DFT results

With r2SCAN+U, we obtain for HgCo<sub>2</sub>O<sub>4</sub> in Fd-3m, #227 a shear modulus of 53 GPa and a Young's modulus of 147 GPa.
With r2SCAN+rVV10, we obtain for LiNiGa<sub>2</sub> in P4/mmm, #123 a shear modulus of 42 GPa and a Young's modulus of 109 GPa.
With DFT-r2SCAN, we obtain for HfTa<sub>23</sub>C<sub>12</sub> in P3m1, #156 a shear modulus of 151 GPa and a Young's modulus of 381 GPa.
With r2SCAN+rVV10, we obtain for Hf4Be2GeSiTe2 in Pmm2 a shear modulus of 92 GPa and a Young's modulus of 223 GPa.
Calculations on Nb<sub>2</sub>NiTe<sub>6</sub> in C2/m, #12 with r2SCAN+rVV10 yield a shear modulus of 19 GPa and a Young's modulus of 50 GPa.
Calculations on PtP<sub>3</sub> in Im-3, #204 with DFT-r2SCAN yield a shear modulus of 76 GPa and a Young's modulus of 194 GPa.
Calculations on Ra<sub>6</sub>PdTe<sub>3</sub> in P-3m1, #164 with r2SCAN+rVV10 yield a shear modulus of 8 GPa and a Young's modulus of 21 GPa.
With DFT-r2SCAN, we obtain for Li<sub>3</sub>Mn<sub>4</sub>CoNi<sub>4</sub>Si<sub>4</sub> in P-43m, #215 a shear modulus of 80 GPa and a Young's modulus of 202 GPa.
Calculations on Zr5Al3N in P63/mcm with DFT-r2SCAN yield a shear modulus of 77 GPa and a Young's modulus of 189 GPa.
With r2SCAN+rVV10, we obtain for ordered Bi<sub>2</sub>Te<sub>2.5</sub>S<sub>0.5</sub> in R-3m, #166 a shear modulus of 19 GPa and a Young's modulus of 46 GPa.
Calculations on PbGe<sub>2</sub>O<sub>6</sub> in P321, #150 with DFT-r2SCAN yield a shear modulus of 98 GPa and a Young's modulus of 253 GPa.
Calculations on AlSiCN in P3m1, #156 with r2SCAN+rVV10 yield a shear modulus of 157 GPa and a Young's modulus of 380 GPa.